Computed values

In3Al2Sb5 (space group R3m) was studied in r2SCAN meta-GGA, where its a-axis lattice constant equals 4.527 Å and its length of lattice vector c equals 55.45 Å. Within r2SCAN meta-GGA, V₁₄MoIr (space group P4/mmm, No. 123) is found to have an a-axis lattice constant of 5.977 Å and a length of lattice vector c of 5.983 Å.